AMSET without the carriers' screening of phonons (r2SCAN's bands fitted to HSE06's, with spin-orbit coupling) gives Ag3TaTe4 (P-43m) (temperature: 600, bands: hse06, carriers: electrons, doping: 19) a Seebeck coefficient with 10¹⁹ electrons per cm³ at 600 K by AMSET of -506 μV/K, a peak power factor with electrons at 600 K by AMSET of 15.4 μW/(cm K²), a peak power factor with electrons at 600 K by AMSET along the best axis of 15.4 μW/(cm K²), a ratio of the best axis's peak power factor with electrons at 600 K by AMSET to the worst axis's at that doping of 1.0 and a peak figure of merit with electrons at 600 K for an assumed lattice of 0.74.